First-principles data

| Formula | Space group | System | Theory | Remark | Result | observed |
|---|---|---|---|---|---|---|
| Mg2Al2ZnS6 | C2/m | - | DFT (r2SCAN) | - | avg. NN distance at the Zn site (6 neighbors) 2.532 Å | - |
| ordered Mg1.5Hg0.5Au | #123 | - | DFT-PBEsol | - | ΔEf -0.51 eV per atom | - |
| UCu2P2O10 | C2/m | +3% biaxial strain in the (010) plane | SevenNet-0 (machine-learned potential) | - | E(ε) − E(0) 7.688 meV/atom; mean in-plane stress σ∥ (positive = tensile) 2.931 GPa | - |
| SrAg2S2 | #141 | uniaxial strain ∥ [100]: -0.75% | DFT-PBEsol | - | mh* (harmonic average over directions) 0.402 m_e; E(ε) − E(0) 0.287 meV/atom; σ_uniaxial (tensile > 0) -0.488 GPa | - |
| SnS2 | P-6m2 | - | HSE06+D3(BJ) | - | strong optical absorption onset E_onset at 10 μm⁻¹ 2.503 eV; reflectivity at 589 nm 26.65 %; refractive index at 589 nm 3.119; refractive index at 193 nm 3.146; extinction coefficient κ (λ = 193 nm) 1.801 | SnS2 (P-3m1): refractive index = 2.16 (at 589 nm, least principal value) |
| Ag2HgSiS2Se2 | #42 | - | TASK | - | electron effective mass 0.19 m_e | - |
| BaSrLaBiO6 | #8 | lattice fixed to that of BaSrLaTaO6 | DFT (r2SCAN) | - | strong optical absorption onset E_onset at 10 μm⁻¹ 3.519 eV; reflectivity at 589 nm 13.71 %; refractive index at 589 nm 2.176; extinction coefficient κ (λ = 589 nm) 0.000; refractive index at 193 nm 2.961; extinction coefficient κ (λ = 193 nm) 0.503 | - |
| Li2Al2SeTe3 | #5 | - | PBEsol+D3 | doubtful: it includes the strain energy of another functional's geometry | ΔEf -0.75 eV per atom | - |
| Mg3HfTi2Ag6 | Cmmm | - | MACE-MPA-0 (machine-learned potential) | - | lowest ω_opt(Γ) (< 0 if imaginary) 61.65 cm^-1 | - |
| KCaPO4 | #14 | - | BLYP | - | electron effective mass 0.55 m_e | - |
| NpSi | #11 | under biaxial strain of +1.5% in the (100) plane | MS-B86bl | - | theoretical electronic band gap 0.00 eV | - |
| cubic NiO | - | under biaxial strain of -0.8% in the (001) plane | SevenNet-0 (machine-learned potential) | not the ground state | lowest ω_opt(Γ) (< 0 if imaginary) 234.9 cm^-1 | - |
| Nb5Mn | #123 | - | PET-OMat-S (machine-learned potential) | - | ΔEf -0.01 eV per atom | - |
| Ti2FePtNi4Pd4 | #1 | - | PET-OMat-S (machine-learned potential) | - | lowest ω_opt(Γ) (< 0 if imaginary) 79.69 cm^-1 | - |
| Hf2NbSe6 | C2/m | - | rev-vdW-DF2 | - | average volume per atom 24.3 Å³ per atom | - |
| Zn4P | #221 | - | DFT (r2SCAN) | - | average volume per atom 20.3 Å³ per atom | - |
| MgPbSnS3 | #156 | - | MACE-MPA-0 (machine-learned potential) | - | stiffness matrix element C44 36.71 GPa; Poisson's ratio (Voigt–Reuss–Hill average) 0.306; aggregate compressional wave velocity VP 4.104 km s⁻¹; polycrystalline transverse sound velocity 2.170 km s⁻¹; θD from elastic constants 252.6 K | - |
| Hf2Ni3CuAl2 | P3m1 | at 3 GPa | DFT-PBEsol | - | average volume per atom 14.0 Å³ per atom | - |
| RuPd3Ge2Si2 | #99 | under biaxial strain of -0.75% in the (001) plane | MS0 | - | magnetic moment 0.07 μ_B/atom | - |
| Na3Li3Zn2NiO6 | P31m | - | DFT (r2SCAN) | - | DOS spin polarization near EF -99.99 %; max. atomic spin moment ms 1.554 μB | - |
| Hf2MoC2N | #44 | - | DFT-PBEsol | - | ΔEf -0.94 eV per atom | - |
| Ag4Cd2SnGeS8 | #6 | at 3 GPa | BEEF-vdW | - | theoretical electronic band gap 0.73 eV | - |
| Ir3Co5 | Pmm2 | - | DFT-PBEsol | - | DOS spin polarization near EF 4.07 %; max. atomic spin moment ms 1.715 μB | - |
| Nb3IrPdIn3 | #174 | - | DFT (r2SCAN) | - | ΔEf -0.25 eV per atom | - |